First-principles data

With r²SCAN, we obtain for the Ca-La-Au compound CaLa$_5$Au$_6$ [Immm] a reflectance at a wavelength of 450 nm of 43 %, a reflectance at a wavelength of 550 nm of 67 %, a reflectance at a wavelength of 633 nm of 61 % and a reflectance at a wavelength of 650 nm of 59 %.
Calculations on the La-Pt compound LaPt [Pnma] with r²SCAN yield a reflectance at a wavelength of 450 nm of 46 %, a reflectance at a wavelength of 550 nm of 46 %, a reflectance at a wavelength of 633 nm of 40 % and a reflectance at a wavelength of 650 nm of 40 %.
With r²SCAN, we obtain for BaNi9As5 [P63/mmc] a reflectance at a wavelength of 450 nm of 43 %, a reflectance at a wavelength of 550 nm of 50 %, a reflectance at a wavelength of 633 nm of 55 % and a reflectance at a wavelength of 650 nm of 56 %.
Calculations on the Sc-Mg-Zr compound ScMgZr$_2$ [Pmm2] with r²SCAN yield a reflectance at a wavelength of 450 nm of 54 %, a reflectance at a wavelength of 550 nm of 57 %, a reflectance at a wavelength of 633 nm of 59 % and a reflectance at a wavelength of 650 nm of 61 %.
With r²SCAN, we obtain for the La-Co-Ag compound La$_4$Co$_2$Ag [Cmcm] a reflectance at a wavelength of 450 nm of 52 %, a reflectance at a wavelength of 550 nm of 56 %, a reflectance at a wavelength of 633 nm of 60 % and a reflectance at a wavelength of 650 nm of 60 %.
Calculations on the Ca-La-Au-Zn compound CaLaAu$_4$Zn$_2$ [P4/mmm] with r²SCAN yield a reflectance at a wavelength of 450 nm of 62 %, a reflectance at a wavelength of 550 nm of 73 %, a reflectance at a wavelength of 633 nm of 76 % and a reflectance at a wavelength of 650 nm of 77 %.
Calculations on CsAmSe2 [R-3m] with r²SCAN+rVV10 yield a reflectance at a wavelength of 450 nm of 16 %, a reflectance at a wavelength of 550 nm of 21 %, a reflectance at a wavelength of 633 nm of 20 % and a reflectance at a wavelength of 650 nm of 20 %.
Calculations on Y6Mg5Zn [Cmmm] with r²SCAN yield a reflectance at a wavelength of 450 nm of 53 %, a reflectance at a wavelength of 550 nm of 52 %, a reflectance at a wavelength of 633 nm of 55 % and a reflectance at a wavelength of 650 nm of 55 %.
With r²SCAN+rVV10, we obtain for Cs$_2$Se$_2$Cl [C2/m] a reflectance at a wavelength of 450 nm of 17 %, a reflectance at a wavelength of 550 nm of 12 %, a reflectance at a wavelength of 633 nm of 18 % and a reflectance at a wavelength of 650 nm of 19 %.
Calculations on Ba$_2$ZnSi$_3$ (barium zinc silicide) [Fmmm] with r²SCAN yield a reflectance at a wavelength of 450 nm of 39 %, a reflectance at a wavelength of 550 nm of 38 %, a reflectance at a wavelength of 633 nm of 32 % and a reflectance at a wavelength of 650 nm of 32 %.
Calculations on the Ta-V-Rh compound TaVRh$_2$ [P4/mmm] with r²SCAN yield a reflectance at a wavelength of 450 nm of 58 %, a reflectance at a wavelength of 550 nm of 55 %, a reflectance at a wavelength of 633 nm of 57 % and a reflectance at a wavelength of 650 nm of 57 %.
Calculations on the Y-In-Al compound Y$_3$In$_2$Al [P4/mmm] with r²SCAN yield a reflectance at a wavelength of 450 nm of 62 %, a reflectance at a wavelength of 550 nm of 60 %, a reflectance at a wavelength of 633 nm of 62 % and a reflectance at a wavelength of 650 nm of 62 %.
With r²SCAN, we obtain for Y$_3$PtAl$_3$Si$_2$ (yttrium platinum aluminum silicide) [P-62m] a reflectance at a wavelength of 450 nm of 50 %, a reflectance at a wavelength of 550 nm of 51 %, a reflectance at a wavelength of 633 nm of 50 % and a reflectance at a wavelength of 650 nm of 51 %.
Calculations on Sn$_6$TeSe$_5$ [C2/m] with r²SCAN+rVV10 yield a reflectance at a wavelength of 450 nm of 66 %, a reflectance at a wavelength of 550 nm of 67 %, a reflectance at a wavelength of 633 nm of 63 % and a reflectance at a wavelength of 650 nm of 62 %.
With r²SCAN, we obtain for the La-Pd-Al compound LaPd$_2$Al$_8$ [C2/m] a reflectance at a wavelength of 450 nm of 59 %, a reflectance at a wavelength of 550 nm of 59 %, a reflectance at a wavelength of 633 nm of 61 % and a reflectance at a wavelength of 650 nm of 61 %.
With r²SCAN, we obtain for the La-Sc-Zn compound LaSc$_2$Zn$_9$ [R-3m] a reflectance at a wavelength of 450 nm of 51 %, a reflectance at a wavelength of 550 nm of 54 %, a reflectance at a wavelength of 633 nm of 58 % and a reflectance at a wavelength of 650 nm of 59 %.
With r²SCAN, we obtain for palladium antimonide (PdSb) [P2$_1$/m] a reflectance at a wavelength of 450 nm of 62 %, a reflectance at a wavelength of 550 nm of 68 %, a reflectance at a wavelength of 633 nm of 70 % and a reflectance at a wavelength of 650 nm of 71 %.
Calculations on MgNi$_4$Si$_6$ (magnesium nickel silicide) [I-42m] with r²SCAN yield a reflectance at a wavelength of 450 nm of 50 %, a reflectance at a wavelength of 550 nm of 44 %, a reflectance at a wavelength of 633 nm of 45 % and a reflectance at a wavelength of 650 nm of 45 %.
With r²SCAN, we obtain for the Sr-Y-Pt-Zn compound Sr$_2$YPt$_4$Zn$_3$ [P-4m2] a reflectance at a wavelength of 450 nm of 44 %, a reflectance at a wavelength of 550 nm of 54 %, a reflectance at a wavelength of 633 nm of 56 % and a reflectance at a wavelength of 650 nm of 57 %.
Calculations on Ti$_6$ZnAs$_2$ (titanium zinc arsenide) [P-62m] with r²SCAN yield a reflectance at a wavelength of 450 nm of 49 %, a reflectance at a wavelength of 550 nm of 48 %, a reflectance at a wavelength of 633 nm of 55 % and a reflectance at a wavelength of 650 nm of 56 %.
Calculations on LaSiP [Cmcm] with r²SCAN yield a reflectance at a wavelength of 450 nm of 40 %, a reflectance at a wavelength of 550 nm of 34 %, a reflectance at a wavelength of 633 nm of 34 % and a reflectance at a wavelength of 650 nm of 36 %.
With r²SCAN, we obtain for the Sc-Co-Au compound Sc$_2$CoAu [P4/mmm] a reflectance at a wavelength of 450 nm of 44 %, a reflectance at a wavelength of 550 nm of 37 %, a reflectance at a wavelength of 633 nm of 44 % and a reflectance at a wavelength of 650 nm of 44 %.
Calculations on the Ca-Ni-Zn compound CaNi$_3$Zn$_2$ [P6/mmm] with r²SCAN yield a reflectance at a wavelength of 450 nm of 43 %, a reflectance at a wavelength of 550 nm of 58 %, a reflectance at a wavelength of 633 nm of 65 % and a reflectance at a wavelength of 650 nm of 65 %.
With r²SCAN+rVV10, we obtain for Bi$_3$Te$_2$Se [P-3m1] a reflectance at a wavelength of 450 nm of 71 %, a reflectance at a wavelength of 550 nm of 66 %, a reflectance at a wavelength of 633 nm of 62 % and a reflectance at a wavelength of 650 nm of 61 %.